First-principles data

transition-state theory on optB88-vdW//r2SCAN+rVV10 predicts that the reaction Ru(tmm)(CO)3 → C7H5O3Ru* + H* (by C-H scission; Ru(tmm)(CO)3 = tricarbonyl(trimethylenemethane)ruthenium) at a full inhibitor layer of 1,3-dimethylimidazol-2-ylidene (bound by IMe → C5H7N2* + ½ H2; 3.8 per nm²), less one molecule per cell, on clean (0001) surface of ruthenium (10 Pa gas pressure, 1.57 nm² cell) (remark: not checked against measurements; assumes that the H is carried off; the top may be a constrained point on the way into the layer; with estimated vibrations) has a log10 of the site-normalised net rate (s⁻¹) at 150 °C, parallel reactions not considered of -0.9, a log10 of the site-normalised net rate (s⁻¹) at 250 °C, parallel reactions not considered of -1.0 and a log10 of the site-normalised net rate (s⁻¹) at 350 °C, parallel reactions not considered of -1.0.

transition-state theory on rev-vdW-DF2//r2SCAN+rVV10 gives the reaction [C2H6N]* + Ru(EtCp)2 → EtCp* + [C2H6N]Ru(EtCp) (Ru(EtCp)2 = bis(ethylcyclopentadienyl)ruthenium) at a full inhibitor layer of (dimethylamino)trimethylsilane (bound by SiMe3(NMe2) → SiC3H9* + C2H6N*; 1.2 per nm²) on (2×1)-O/W(110) with 1/2 ML of O at 3-fold sites (10 Pa gas pressure, 1.70 nm² cell) (remark: not checked against measurements; an inhibitor lifts off the surface, over an unknown barrier; from a constrained structure, not a true saddle; the final products' energy is unknown; with estimated vibrations) a log10 of the site-normalised net rate (s⁻¹) at 150 °C, parallel reactions not considered of -35.4, a log10 of the site-normalised net rate (s⁻¹) at 250 °C, parallel reactions not considered of -28.9 and a log10 of the site-normalised net rate (s⁻¹) at 350 °C, parallel reactions not considered of -24.3.

transition-state theory on ωB97M-V//r2SCAN+rVV10 gives the reaction O-H* + InCp → O-In* + CpH (InCp = (cyclopentadienyl)indium) at a full inhibitor layer of (dimethylamino)trimethylsilane (bound by SiMe3(NMe2) + H* → SiC3H9* + C2H7N; 2.7 per nm²), less one molecule per cell, on amorphous Al$_2$O$_3$ with 7.2 OH/nm² (10 Pa gas pressure, 1.11 nm² cell) (remark: not checked against measurements; one patch of a glass that a learned potential made; the slab has a lower form; with estimated vibrations) a log10 of the site-normalised net rate (s⁻¹) at 150 °C, parallel reactions not considered of 0.2, a log10 of the site-normalised net rate (s⁻¹) at 250 °C, parallel reactions not considered of 0.2 and a log10 of the site-normalised net rate (s⁻¹) at 350 °C, parallel reactions not considered of 0.3.

transition-state theory on HSE06-D3(BJ)//r2SCAN+rVV10 predicts that the reaction RuCpEt(CO)2 → Ru(C5H5)Et(CO)* + CO (RuCpEt(CO)2 = dicarbonyl(cyclopentadienyl)(ethyl)ruthenium) at a full inhibitor layer of acetic acid (bound by AcOH + OH* → C2H3O2* + H2O; 3.4 per nm²), less one molecule per cell, on amorphous SiO$_2$ with 4.1 OH/nm² (10 Pa gas pressure, 1.45 nm² cell) (remark: not checked against measurements; an unconfirmed saddle; one patch of a glass that a learned potential made; the separated products may be too high; the slab has a lower form; with estimated vibrations) has a log10 of the site-normalised net rate (s⁻¹) at 150 °C, parallel reactions not considered of -20.1, a log10 of the site-normalised net rate (s⁻¹) at 250 °C, parallel reactions not considered of -16.5 and a log10 of the site-normalised net rate (s⁻¹) at 350 °C, parallel reactions not considered of -14.0.

transition-state theory on rev-vdW-DF2//r2SCAN+rVV10 predicts that the reaction MoCl5 → MoCl4* + Cl* at a full inhibitor layer of butyltrihydroxysilane (bound by Si(nBu)(OH)3 → SiC4H11O3* + ½ H2; 5.2 per nm²) on clean (110) surface of molybdenum (10 Pa gas pressure, 1.54 nm² cell) (remark: not checked against measurements; each molecule is taken to wait as the bound ion; from a constrained structure, not a true saddle; includes a rearrangement of the surface; other bonds change too; the adsorbed precursor is ionized, so this holds only at about one per cell; the inhibitors move aside, over an unknown barrier; the product can fall back, so it assumes a further step that takes 1 s; the reference layer relaxed to a lower form; the top may be a constrained point on the way into the layer; with estimated vibrations) has a log10 of the site-normalised net rate (s⁻¹) at 250 °C, parallel reactions not considered of -23.1, a log10 of the site-normalised net rate (s⁻¹) at 400 °C, parallel reactions not considered of -19.8 and a log10 of the site-normalised net rate (s⁻¹) at 550 °C, parallel reactions not considered of -18.7.

transition-state theory on rev-vdW-DF2//r2SCAN+rVV10 gives the reaction MoO2(acac)* + H2 → MoHO2* + Hacac on amorphous WO3 with 4.1 OH per nm² (a model of tungsten's native oxide), carrying the product of MoO2(acac)2 → MoO2(acac)* + acac* (10 Pa gas pressure, 1.46 nm² cell) (remark: not checked against measurements; a structure isn't fully relaxed; one patch of a glass that a learned potential made; the precursor's own reaction is doubtful) a log10 of the site-normalised net rate (s⁻¹) at 150 °C, parallel reactions not considered of -10.3, a log10 of the site-normalised net rate (s⁻¹) at 250 °C, parallel reactions not considered of -7.8, a log10 of the site-normalised net rate (s⁻¹) at 350 °C, parallel reactions not considered of -6.2 and a log10 of the site-normalised net rate (s⁻¹) at 450 °C, parallel reactions not considered of -5.0.

transition-state theory on optB88-vdW//r2SCAN+rVV10 predicts that the reaction C2H5O* + H2O → EtOH + OH* at a full inhibitor layer of ethanol (bound by EtOH + OH* → C2H5O* + H2O; 3.4 per nm²) on amorphous MoO$_3$ with 4.1 OH/nm² (model of the native oxide on Mo) (10 Pa gas pressure, 1.46 nm² cell) (remark: r2SCAN+rVV10 missed its lab check on layers' densities and losses; one patch of a glass that a learned potential made; the loss may only thin the layer) has a log10 of the site-normalised net rate (s⁻¹) at 150 °C, parallel reactions not considered of -2.9, a log10 of the site-normalised net rate (s⁻¹) at 250 °C, parallel reactions not considered of -2.3, a log10 of the site-normalised net rate (s⁻¹) at 350 °C, parallel reactions not considered of -1.8 and a log10 of the site-normalised net rate (s⁻¹) at 450 °C, parallel reactions not considered of -1.5.

transition-state theory on rev-vdW-DF2//r2SCAN+rVV10 predicts that the reaction Co(CO)2* + H2 → CoH(CO)2* + H* (with that H on an atom that held the fragment) on TiN(111), with a full layer of O in the places of the next N, and H on one O in three, carrying the product of O-H* + CoCp(CO)2 → O-Co(CO)2* + CpH (10 Pa gas pressure, 0.93 nm² cell) (remark: not checked against measurements; includes a rearrangement of the surface; the precursor's own reaction is doubtful; the product can fall back, so it assumes a further step that takes 1 s; with estimated vibrations) has a log10 of the site-normalised net rate (s⁻¹) at 150 °C, parallel reactions not considered of -16.5, a log10 of the site-normalised net rate (s⁻¹) at 250 °C, parallel reactions not considered of -15.5, a log10 of the site-normalised net rate (s⁻¹) at 350 °C, parallel reactions not considered of -14.9 and a log10 of the site-normalised net rate (s⁻¹) at 450 °C, parallel reactions not considered of -14.4.

transition-state theory on rev-vdW-DF2//r2SCAN+rVV10 predicts that the reaction WF5* + H2 → WHF4* + HF on amorphous HfO$_2$ with 6.7 OH per square nanometre, following O-H* + WF$_6$ → O-WF$_5$* + HF (10 Pa gas pressure, 1.19 nm² cell) (remark: not checked against measurements; one patch of a glass that a learned potential made; the precursor's own reaction is doubtful) has a log10 of the site-normalised net rate (s⁻¹) at 150 °C, parallel reactions not considered of -16.9, a log10 of the site-normalised net rate (s⁻¹) at 250 °C, parallel reactions not considered of -13.3, a log10 of the site-normalised net rate (s⁻¹) at 350 °C, parallel reactions not considered of -10.8 and a log10 of the site-normalised net rate (s⁻¹) at 450 °C, parallel reactions not considered of -9.0.

transition-state theory on r2SCAN+rVV10 gives the reaction [C4H9S]* + MoO2Cl2 → Cl* + [C4H9S]MoO2Cl at a full inhibitor layer of butanethiol (bound by BuSH → C4H9S* + ½ H2; 5.7 per nm²) on clean (111) surface of iridium (10 Pa gas pressure, 1.59 nm² cell) (remark: not checked against measurements; from a constrained structure, not a true saddle; the top may be a constrained point on the way into the layer; with estimated vibrations) a log10 of the site-normalised net rate (s⁻¹) at 250 °C, parallel reactions not considered of -16.2, a log10 of the site-normalised net rate (s⁻¹) at 400 °C, parallel reactions not considered of -12.7 and a log10 of the site-normalised net rate (s⁻¹) at 550 °C, parallel reactions not considered of -10.4.

transition-state theory on rev-vdW-DF2//r2SCAN+rVV10 predicts that the reaction RuO4 → RuO3* + O* at a full inhibitor layer of isopropanol (bound by iPrOH → C3H7O* + ½ H2; 3.4 per nm²), less one molecule per cell, on bare Cu(111) (1.48 nm² cell, gas at 10 Pa) (remark: not checked against measurements; its electronic state is in doubt; the product can fall back, so it assumes a further step that takes 1 s; with estimated vibrations) has a log10 of the site-normalised net rate (s⁻¹) at 150 °C, parallel reactions not considered of -3.6, a log10 of the site-normalised net rate (s⁻¹) at 250 °C, parallel reactions not considered of -2.8 and a log10 of the site-normalised net rate (s⁻¹) at 350 °C, parallel reactions not considered of -2.2.

transition-state theory on r2SCAN+rVV10 predicts that the reaction O-H* + Zr(NMe2)4 → O-Zr(NMe2)3* + HNMe2 (Zr(NMe2)4 = tetrakis(dimethylamido)zirconium) at a full inhibitor layer of butanethiol (bound by BuSH + OH* → C4H9S* + H2O; 3.0 per nm²) on hydroxylated monoclinic ZrO2(-111), with 4.5 bridging OH per nm² (1.33 nm² cell, gas at 10 Pa) (remark: not checked against measurements; an unconfirmed saddle; other bonds change too; the true top may be higher; with estimated vibrations) has a log10 of the site-normalised net rate (s⁻¹) at 150 °C, parallel reactions not considered of 3.1, a log10 of the site-normalised net rate (s⁻¹) at 250 °C, parallel reactions not considered of 1.1 and a log10 of the site-normalised net rate (s⁻¹) at 350 °C, parallel reactions not considered of -0.5.

transition-state theory on optB88-vdW//r2SCAN+rVV10 predicts that the reaction Ru(tmm)(CO)3 → Ru(tmm)(CO)2* + CO (Ru(tmm)(CO)3 = tricarbonyl(trimethylenemethane)ruthenium) at a full inhibitor layer of pinacolborane (bound by HBpin + H* → BC6H12O2* + H2; 1.7 per nm²), less one molecule per cell, on a-Si$_3$N$_4$ slab terminated by NH$_2$ (4.3 nm⁻²) and NH (4.3 nm⁻²) (10 Pa gas pressure, 1.16 nm² cell) (remark: not checked against measurements; an unconfirmed saddle; its edge-sharing tetrahedra may be unusually reactive; one patch of a glass that a learned potential made; the slab has a lower form; with estimated vibrations) has a log10 of the site-normalised net rate (s⁻¹) at 150 °C, parallel reactions not considered of -7.9, a log10 of the site-normalised net rate (s⁻¹) at 250 °C, parallel reactions not considered of -6.4 and a log10 of the site-normalised net rate (s⁻¹) at 350 °C, parallel reactions not considered of -5.4.

transition-state theory on r2SCAN+rVV10 predicts that the reaction [C5H14NSi]* + CoCp(CO)2 → C5H5* + [C5H14NSi]Co(CO)2* (CoCp(CO)2 = dicarbonyl(cyclopentadienyl)cobalt) at a full inhibitor layer of (dimethylamino)trimethylsilane (bound by SiMe3(NMe2) → SiC5H14N* + ½ H2; 2.0 per nm²), less one molecule per cell, on clean (0001) surface of cobalt (10 Pa gas pressure, 1.47 nm² cell) (remark: not checked against measurements; from a constrained structure, not a true saddle; with estimated vibrations) has a log10 of the site-normalised net rate (s⁻¹) at 150 °C, parallel reactions not considered of -17.2, a log10 of the site-normalised net rate (s⁻¹) at 250 °C, parallel reactions not considered of -11.4 and a log10 of the site-normalised net rate (s⁻¹) at 350 °C, parallel reactions not considered of -7.5.

transition-state theory on HSE06-D3(BJ)//r2SCAN+rVV10 gives the reaction O-H* + Hf(NMe2)4 → O-Hf(NMe2)3* + HNMe2 (Hf(NMe2)4 = tetrakis(dimethylamido)hafnium) at a full inhibitor layer of (dimethylamino)trimethylsilane (bound by SiMe3(NMe2) + H* → SiC3H9* + C2H7N; 2.5 per nm²), less one molecule per cell, on a-Si$_2$N$_2$O (NH$_2$: 1.7 nm⁻², OH: 3.4 nm⁻², NH: 3.4 nm⁻²) (10 Pa gas pressure, 1.18 nm² cell) (remark: not checked against measurements; its edge-sharing tetrahedra may be unusually reactive; one patch of a glass that a learned potential made; the slab has a lower form; with estimated vibrations) a log10 of the site-normalised net rate (s⁻¹) at 150 °C, parallel reactions not considered of -3.9, a log10 of the site-normalised net rate (s⁻¹) at 250 °C, parallel reactions not considered of -4.5 and a log10 of the site-normalised net rate (s⁻¹) at 350 °C, parallel reactions not considered of -4.8.

transition-state theory on r2SCAN+rVV10 gives the reaction Ru(tmm)(CO)3 → C7H5O3Ru* + H* (by C-H scission, and then H2O leaves to the gas; Ru(tmm)(CO)3 = tricarbonyl(trimethylenemethane)ruthenium) at a full inhibitor layer of aniline (bound by aniline + OH* → C6H6N* + H2O; 3.6 per nm²), less one molecule per cell, on wurtzite CoO(0001) with 5.7 bridging OH per nm² (a model of cobalt's native oxide) (1.40 nm² cell, gas at 10 Pa) (remark: not checked against measurements; an unconfirmed saddle; other bonds change too; with estimated vibrations) a log10 of the site-normalised net rate (s⁻¹) at 150 °C, parallel reactions not considered of -9.4, a log10 of the site-normalised net rate (s⁻¹) at 250 °C, parallel reactions not considered of -7.1 and a log10 of the site-normalised net rate (s⁻¹) at 350 °C, parallel reactions not considered of -5.5.

transition-state theory on optB88-vdW//r2SCAN+rVV10 predicts that the reaction Ge-H* + MoCl5 → Ge-Cl* + MoHCl4 on Si0.5Ge0.5(100)-(2×1), with one H on each dimer atom (1.22 nm² cell, gas at 10 Pa) (remark: r2SCAN+rVV10 missed its lab check on sticking probabilities; one random arrangement of the alloy; with estimated vibrations) has a log10 of the site-normalised net rate (s⁻¹) at 150 °C, parallel reactions not considered of 3.0, a log10 of the site-normalised net rate (s⁻¹) at 250 °C, parallel reactions not considered of 2.3, a log10 of the site-normalised net rate (s⁻¹) at 350 °C, parallel reactions not considered of 1.9 and a log10 of the site-normalised net rate (s⁻¹) at 450 °C, parallel reactions not considered of 1.6.

transition-state theory on HSE06-D3(BJ)//r2SCAN+rVV10 gives the reaction Ru(Et-chd)* + H2 → Ru(H2)* + Et-chd (with the co-reactant's H-H bond parted) on amorphous Ta2O5 with 4.7 OH per nm², carrying the product of Ru(PhEt)(Et-chd) → RuC8H12* + C8H10* (and then C8H10 leaves to the gas) (10 Pa gas pressure, 1.27 nm² cell) (remark: not checked against measurements; a barrierless path may exist; a higher saddle may lie on the way; a lower path may exist; includes a rearrangement of the surface; one patch of a glass that a learned potential made; the precursor's own reaction is doubtful; the slab has a lower form) a log10 of the site-normalised net rate (s⁻¹) at 150 °C, parallel reactions not considered of -9.8, a log10 of the site-normalised net rate (s⁻¹) at 250 °C, parallel reactions not considered of -7.4, a log10 of the site-normalised net rate (s⁻¹) at 350 °C, parallel reactions not considered of -5.8 and a log10 of the site-normalised net rate (s⁻¹) at 450 °C, parallel reactions not considered of -4.6.

transition-state theory on rev-vdW-DF2//r2SCAN+rVV10 gives the reaction MoCl5 → MoCl4* + Cl* at a full inhibitor layer of pyridine (bound by pyridine → C5H4N* + ½ H2; 4.2 per nm²), less one molecule per cell, on bare Pt(111) (1.67 nm² cell, gas at 10 Pa) (remark: not checked against measurements; an unconfirmed saddle; its electronic state is in doubt; the inhibitors move aside, over an unknown barrier; the product can fall back, so it assumes a further step that takes 1 s; with estimated vibrations) a log10 of the site-normalised net rate (s⁻¹) at 250 °C, parallel reactions not considered of 1.3, a log10 of the site-normalised net rate (s⁻¹) at 400 °C, parallel reactions not considered of -1.5 and a log10 of the site-normalised net rate (s⁻¹) at 550 °C, parallel reactions not considered of -3.7.

transition-state theory on rev-vdW-DF2//r2SCAN+rVV10 predicts that the reaction [C4H9S]* + Ru(tmm)(CO)3 → [C4H9S]Ru(tmm)(CO)2* + CO (Ru(tmm)(CO)3 = tricarbonyl(trimethylenemethane)ruthenium) at a full inhibitor layer of butanethiol (bound by BuSH + NH2* → C4H9S* + NH3; 3.4 per nm²) on Si(100)-(2×1), with one NH2 and one H on each dimer, and every NH2 on the same side of the row (1.18 nm² cell, gas at 10 Pa) (remark: not checked against measurements; a spectator ligand has slipped on or left its metal; an unconfirmed saddle; with estimated vibrations) has a log10 of the site-normalised net rate (s⁻¹) at 150 °C, parallel reactions not considered of -21.4, a log10 of the site-normalised net rate (s⁻¹) at 250 °C, parallel reactions not considered of -17.3 and a log10 of the site-normalised net rate (s⁻¹) at 350 °C, parallel reactions not considered of -14.5.

transition-state theory on rev-vdW-DF2//r2SCAN+rVV10 predicts that the reaction Ru(chd)(CO)3 → Ru(CO)3* + chd* (Ru(chd)(CO)3 = tricarbonyl(1,3-cyclohexadiene)ruthenium) on disordered RuO2 layer on Ru(0001), with 3.8 OH per nm² (a model of ruthenium's native oxide) (1.57 nm² cell, gas at 10 Pa) (remark: this method missed its lab check on sticking probabilities; a by-product's leaving isn't counted; a lower, reacted state exists; its electronic state is in doubt; one patch of a glass that a learned potential made; the product can fall back, so it assumes a further step that takes 1 s; the saddle may be that of another motion; with estimated vibrations) has a log10 of the site-normalised net rate (s⁻¹) at 150 °C, parallel reactions not considered of -13.5, a log10 of the site-normalised net rate (s⁻¹) at 250 °C, parallel reactions not considered of -12.3, a log10 of the site-normalised net rate (s⁻¹) at 350 °C, parallel reactions not considered of -12.8 and a log10 of the site-normalised net rate (s⁻¹) at 450 °C, parallel reactions not considered of -13.3.

transition-state theory on optB88-vdW//r2SCAN+rVV10 gives the reaction [C6H6N]* + MoO2Cl2 → Cl* + [C6H6N]MoO2Cl at a full inhibitor layer of aniline (bound by aniline + OH* → C6H6N* + H2O; 3.3 per nm²), less one molecule per cell, on hydroxylated hexagonal La$_2$O$_3$(0001) (10.0 OH/nm²) (10 Pa gas pressure, 1.20 nm² cell) (remark: not checked against measurements; from a constrained structure, not a true saddle; the products lie above the transition state; the slab has a lower form; the surface has many forms, and lower ones may exist; with estimated vibrations) a log10 of the site-normalised net rate (s⁻¹) at 250 °C, parallel reactions not considered of 4.2, a log10 of the site-normalised net rate (s⁻¹) at 400 °C, parallel reactions not considered of 4.2 and a log10 of the site-normalised net rate (s⁻¹) at 550 °C, parallel reactions not considered of 4.1.

transition-state theory on optB88-vdW//r2SCAN+rVV10 gives the reaction Hf(NMe2)4 → Hf(NMe2)3* + NMe2* (Hf(NMe2)4 = tetrakis(dimethylamido)hafnium) at a full inhibitor layer of aniline (bound by aniline + OH* → C6H6N* + H2O; 4.9 per nm²), less one molecule per cell, on (0001) facet of wurtzite-type ZnO bearing 5.6 bridging hydroxyl (OH) groups per square nanometer (10 Pa gas pressure, 1.44 nm² cell) (remark: not checked against measurements; from a constrained structure, not a true saddle; the final products' energy is unknown; the polar slab has an unscreened field; with estimated vibrations) a log10 of the site-normalised net rate (s⁻¹) at 150 °C, parallel reactions not considered of -45.9, a log10 of the site-normalised net rate (s⁻¹) at 250 °C, parallel reactions not considered of -38.6 and a log10 of the site-normalised net rate (s⁻¹) at 350 °C, parallel reactions not considered of -33.6.

transition-state theory on rev-vdW-DF2//r2SCAN+rVV10 gives the reaction HfCp(OMe)3 → Hf(C5H5)(OMe)2* + OMe* (HfCp(OMe)3 = (cyclopentadienyl)trimethoxohafnium) on clean (001) surface of C54-TiSi$_2$ (10 Pa gas pressure, 1.57 nm² cell) (remark: this method missed its lab check on sticking probabilities; other bonds change too; the product can fall back, so it assumes a further step that takes 1 s; the slab has a lower form) a log10 of the site-normalised net rate (s⁻¹) at 150 °C, parallel reactions not considered of 0.9, a log10 of the site-normalised net rate (s⁻¹) at 250 °C, parallel reactions not considered of 0.9, a log10 of the site-normalised net rate (s⁻¹) at 350 °C, parallel reactions not considered of 0.8 and a log10 of the site-normalised net rate (s⁻¹) at 450 °C, parallel reactions not considered of 0.8.